With LDA, we obtain for the (110) surface of CsCl (Pm-3m) (16.8 Å film) a ⟨d_NN⟩ of 3.416 angstrom, a vertical distance between the film's topmost and bottommost nuclei of 14.00 angstrom and a separation of the closest pair of atoms of 3.400 angstrom.

With PBEsol, we obtain for the (110) surface of NaBi (P4/mmm) (12.0 Å film) a ⟨d_NN⟩ of 3.323 angstrom, a vertical distance between the film's topmost and bottommost nuclei of 10.21 angstrom and a separation of the closest pair of atoms of 3.231 angstrom.

Calculations on a (010)-oriented surface of Zn6SSe5 (Cm) (18.1 Å thick) with PBE yield a ⟨d_NN⟩ of 2.415 angstrom, a vertical distance between the film's topmost and bottommost nuclei of 16.46 angstrom and a separation of the closest pair of atoms of 2.320 angstrom.

With PBE, we obtain for a (010)-oriented slab of iron antimonide FeSb2 (~10 Å thick, outermost Sb replaced by As) a ⟨d_NN⟩ of 2.464 angstrom, a geometric thickness (center to center of the outermost atoms) of 7.894 angstrom and a substituent–host nearest-neighbor distance in the film of 2.343 angstrom.

Calculations on a (010)-oriented surface of hafnium tin oxide HfSnO4 (Pnc2) (4.9 Å thick) with r2SCAN yield a ⟨d_NN⟩ of 1.961 angstrom, a vertical distance between the film's topmost and bottommost nuclei of 4.580 angstrom and a separation of the closest pair of atoms of 1.903 angstrom.

With LDA, we obtain for a (110)-oriented surface of Si2N2O (Cmc21) (14.0 Å thick) a ⟨d_NN⟩ of 1.652 angstrom, a vertical distance between the film's topmost and bottommost nuclei of 12.45 angstrom and a separation of the closest pair of atoms of 1.600 angstrom.

With r2SCAN, we obtain for the (100) surface of AuTlSe2 (I-4m2) (5.5 Å film) a ⟨d_NN⟩ of 2.614 angstrom, a vertical distance between the film's topmost and bottommost nuclei of 5.347 angstrom and a separation of the closest pair of atoms of 2.317 angstrom.

With PBE, we obtain for the (10-10) surface of Hf2ZrTa3N6 (P-62m) (13.7 Å film) a ⟨d_NN⟩ of 2.167 angstrom, a vertical distance between the film's topmost and bottommost nuclei of 12.25 angstrom and a separation of the closest pair of atoms of 2.019 angstrom.